First-principles data

HfW2TiO8 [Cmm2, No. 35]
functional: DFT-PBE
formation enthalpy: -2.49 eV per atom